amorphous In-Zn oxide (In:Zn = 1:5), Zn atom (bonded to 5 O at 1.95 to 2.21 Å), defect-free, quenched sample 6 | HSE06 on r2SCAN geometries (remark: such values missed their lab check; a learned potential made the glass; the sign means little, as η is near 1) | quadrupole coupling C_Q of ⁶⁷Zn: 9.3 MHz
Ga-Zn-O in the amorphous phase (Ga:Zn at. ratio 1:5), Zn atom (bonded to 4 O; 3.36 Å from the defect) at an O vacancy (charge 0; the missing O was bonded to 4 Zn; nearest metals Zn at 1.5 Å, Zn at 1.5 Å, Zn at 1.9 Å, Zn at 2.4 Å and Zn at 3.4 Å) | LAK on r2SCAN geometries (remark: such values missed their lab check; a learned potential made the glass) | quadrupole coupling C_Q of ⁶⁷Zn: -16.0 MHz
In-Zn-O in the amorphous phase (In:Zn at. ratio 1:2), Zn atom (bonded to 4 O; 2.66 Å from the defect) at an O vacancy holding two H (charge 0; as two H on metals; the missing O was bonded to 1 In and 3 Zn; nearest metals Zn at 1.9 Å, Zn at 2.0 Å, In at 2.1 Å, Zn at 2.7 Å and Zn at 2.9 Å) | r2SCAN meta-GGA (remark: such values missed their lab check; a learned potential made the glass; the sign means little, as η is near 1) | quadrupole coupling C_Q of ⁶⁷Zn: -32.9 MHz | field-gradient asymmetry η: 0.98
Ga-Zn-O in the amorphous phase (Ga:Zn at. ratio 1:2), Zn atom (bonded to 4 O; 3.85 Å from the defect) at an O vacancy holding one H (charge +1; as H on metal; the missing O was bonded to 1 Ga and 2 Zn; nearest metals Ga at 1.8 Å, Zn at 1.9 Å, Zn at 2.6 Å, Zn at 3.4 Å and Ga at 3.4 Å) | r2SCAN meta-GGA (remark: such values missed their lab check; a learned potential made the glass) | quadrupole coupling C_Q of ⁶⁷Zn: 22.4 MHz | field-gradient asymmetry η: 0.86